| crystal | symmetry | system | method | remark | result |
|---|---|---|---|---|---|
| hydroxylated α-Al2O3(0001) with 15.3 bridging OH/nm² | - | reaction O-H* + MnCp2 → O-Mn(C5H5)* + CpH (first ligand exchange), 1.37 nm² surface cell | r2SCAN+rVV10 | the saddle covers only a later part of the step | q_Bader of the reacting Mn atom at the TS 1.41 e |
| 4H-SiC | P63mc | B on C's site next to P on Si's site, 4H polytype, charge +1, spin 1/2, on the quasi-cubic site of C and the quasi-cubic site of Si, about C1 symmetry, nucleus: Si with 4 C at 1.88 to 1.91 Å, 4.78 Å from the atom with the most spin, mean of 2 alike | PBEsol on HSE06 geometries | rough, as it's sensitive to the k-mesh; the isotropic part lacks core polarization | ²⁹Si isotropic hyperfine coupling constant 4.89 MHz; A_dip(²⁹Si) (A∥ = A_iso + 2A_dip) -2.65 MHz |
| amorphous InGaZnO4 (cooled at 270 K/ps) | - | Ga atom (bonded to 5 O; 3.55 Å from the defect) at interstitial H (charge +1; as a hydroxyl; nearest metals Ga at 2.4 Å, Zn at 2.5 Å, Ga at 3.2 Å, Ga at 3.3 Å and In at 3.4 Å) | r²SCAN | not checked against measurements; a learned potential made the glass; without the cell's charged background, about 0.2 eV higher per unit of positive charge; with the core hole its sign may differ | ΔE_B(Ga 1s, initial state) with respect to the pristine-film Ga average 0.64 eV; initial-state Ga 1s core-level binding energy shift relative to the same atom in the defect-free structure 0.06 eV |
| a-GeSe2 | - | one CH4 molecule, at the transition state in the bottleneck of one simulation cell, centered 2.25 Å from the nearest atom of the unperturbed glass, shortest contact H···Se 2.77 Å | r2SCAN+rVV10 | a learned potential made the glass | 13th highest harmonic vibrational wavenumber of the guest in the rigid glass 190 cm⁻¹; 14th highest harmonic vibrational wavenumber of the guest in the rigid glass 170 cm⁻¹ |